Computed values

r²SCAN run on Nb₃Te₄ (P6₃/m) finished: ρ_calc = 7.07 g/cc, energy above the convex hull of competing phases = -41 meV/atom, cohesive energy per atom = 4.61 eV per atom, density of states at the Fermi level = 0.48 per eV per atom
r²SCAN run on YCrO₄F (C2/m) finished: ρ_calc = 3.56 g/cc, energy above the convex hull of competing phases = 4 meV/atom, cohesive energy per atom = 5.70 eV per atom
r²SCAN run on Pd₃Au₂Bi (P3̄m1) finished: ρ_calc = 14.58 g/cc, energy above the convex hull of competing phases = 20 meV/atom, cohesive energy per atom = 3.74 eV per atom, density of states at the Fermi level = 0.40 per eV per atom
r²SCAN run on Mg36TcIr17 (P4/mmm), no spin finished: ρ_calc = 7.89 g/cc, cohesive energy per atom = 3.80 eV per atom, density of states at the Fermi level = 0.37 per eV per atom